{"formula": "amorphous indium gallium zinc oxide with an atomic ratio of In:Ga:Zn = 3:2:1", "case": "O atom (neighbours Ga at 1.88 Å (which has 4 O), In at 2.09 Å (6 O), In at 2.28 Å (5 O)), undefected host, quenched structure no. 5, broadening width 1 eV, energies corrected to reproduce the experimental peak in ZnO", "xc": "LAK with a full core hole on r²SCAN geometries", "remark": "not checked against measurements; a learned potential made the glass", "maximum cross-section σ_max of the 1st of 2 O K-edge absorption peaks [Mb]": 1.17, "O K-edge XAS peak cross-section (peak 2 of 2) [Mb]": 0.73}
{"formula": "am-Ga2O3", "case": "O atom (neighbours Ga at 1.81 Å (which has 4 O), Ga at 1.83 Å (4 O)), undefected host, quenched structure no. 5, broadening width 1 eV, energies corrected to reproduce the experimental peak in ZnO", "xc": "r²SCAN with a full core hole", "remark": "not checked against measurements; a learned potential made the glass", "maximum cross-section σ_max of the 1st of 4 O K-edge absorption peaks [Mb]": 1.33, "O K-edge XAS peak cross-section (peak 2 of 4) [Mb]": 0.81, "O K-edge absorption cross section at the 3rd of 4 peaks [Mb]": 0.65, "O K-edge absorption cross section at the 4th of 4 peaks [Mb]": 0.40}